Computed values

Crystal, Symmetry, Case, Functional, Remark, Substitution energy [eV]
Ta₅VSn₂, #115, "Mo on the vanadium site (Mo_V), on 1 of 4 sublattice sites", r²SCAN+rVV10, -, -0.27
Zr5AlSn3, P63/mcm, "B substituting for Al, 1 in 4", AM05, doubtful: it includes the strain energy of another functional's geometry, -0.27
InAl3B2P6, P1, "Sn substituting for In, 1 in 4", r²SCAN+D3(BJ), -, 1.16
Ba2BiTaO6, R-3, "Zn substituting for Bi, 1 in 4", MACE-MPA-0 (machine-learned potential), -, -0.14
La₂Rh₃ZnP₄, #115, "In on the Zn site (In_Zn), on 1 of 4 sublattice sites", DFT-PBEsol, doubtful, 0.74
MgBeCd2Te4, P1, "P substituting for Te (site 1 of 4), 1 in 16", DFT-PBEsol, -, 1.38
MnPd₅S, #123, "Mg on the Mn site (Mg_Mn), on 1 of 4 sublattice sites", DFT-PBEsol, -, -1.46
CdZn3Te4, P-4m2, "Sb substituting for Te (next to 2 Cd and 2 Zn), 1 in 16", DFT-HSE06, -, 1.83
InAl₃N₂P₂, #6, "Sn on the In site (Sn_In), on 1 of 4 sublattice sites", DFT-PBEsol, -, 0.86
In₃Al₃P₅Sb, #156, "Pb on the Al site (Pb_Al) (site 2 of 3), on 1 of 12 sublattice sites", DFT-r2SCAN, -, 1.70
Ga₈As₃Sb₅, #38, "Te on the Sb site (Te_Sb) (site 3 of 4), on 1 of 10 sublattice sites", DFT-r2SCAN, doubtful, 0.30
SnAl₄O₇, #31, "Bi on the Sn site (Bi_Sn), on 1 of 4 sublattice sites", DFT-PBEsol, -, 2.02
Sc₂Sn₃Bi, #141, "Sb on the Sn site (Sb_Sn) (next to 2 Bi, 6 Sc and 4 Sn), on 1 of 12 sublattice sites", DFT-r2SCAN, -, -0.22
MgCdSSe, P3m1, "As substituting for S (next to 3 Cd and 1 Mg), 1 in 8", DFT-r2SCAN, -, 2.76
WMo₅N₆, #155, "Sb on the Mo site (Sb_Mo) (site 1 of 3), on 1 of 20 sublattice sites", DFT-PBEsol, -, 3.92
RbAgHgSe₂, #12, "Cd on the Ag site (Cd_Ag), on 1 of 6 sublattice sites", rMS-RPBEl, doubtful: it includes the strain energy of another functional's geometry, -0.20
Sn3Ge3Se5Te, P3m1, "Sb substituting for Sn (site 2 of 3), 1 in 9", vdW-DF3-opt1, doubtful: it includes the strain energy of another functional's geometry, 1.07
TiSi2, P3212, "Ir substituting for Ti, 1 in 9", DFT-HSE06, -, 0.10
Pb₂As₃O₆Br, #11, "Si on the As site (Si_As) (site 1 of 3), on 1 of 12 sublattice sites", DFT-r2SCAN, -, -1.27
TaFeAs, #62, "Sc on the Ta site (Sc_Ta), on 1 of 8 sublattice sites", N12, doubtful: it includes the strain energy of another functional's geometry, -1.04
Cu3SbS4, Pmn21, "Ga substituting for Cu (site 2 of 2), 1 in 12", SOGGA, doubtful: it includes the strain energy of another functional's geometry, -0.70
LaGa, C2/c, "Sn substituting for Ga, 1 in 14", PET-OMat-S (machine-learned potential), -, -0.52
low-pressure magnesium boron nitride, -, "Pt on the B site (Pt_B), on 1 of 6 sublattice sites", DFT-PBEsol, -, 4.41
Zr₃Pd₄, #148, "Zn on the Pd site (Zn_Pd) (site 2 of 3), on 1 of 16 sublattice sites", PET-MAD-S 1.6 (machine-learned potential), -, 0.72